First-principles data

compound  space group  case  functional  result
Hf$_3$Ni$_4$Sb$_4$  I-42m, tetragonal  neutral vacant Ni site  DFT (r2SCAN)  change in total supercell magnetisation on introducing a vacancy 0.00 Bohr magnetons
ScPtGa$_2$  Cmcm, orthorhombic  -  DFT (r2SCAN)  ρ 9.34 g/cc; energy above the convex hull of competing phases -37 meV/atom; crystal binding energy relative to isolated atoms 4.80 eV/atom; DOS(E$_F$) 0.35 per eV per atom
CuV2O6  Cmmm  (010) surface  DFT (r2SCAN)  surface formation energy 0.47 J m⁻²
TlVMoO$_6$(101) surface  P-1, triclinic  -  DFT (PBEsol)  surface formation energy 0.19 J m⁻²